Computed values

Calculations on Ru at the Σ9 (114)[1-10] symmetric tilt grain boundary in fcc Ir (one solute atom per 1.25 nm²) with r2SCAN (remark: not checked against measurements; the parted cell's thin grains changed as it relaxed) yield an E$_{seg}$^FS (substitutional site in bulk Ir → most stable site on either fracture surface, negative = bound) of -0.11 eV.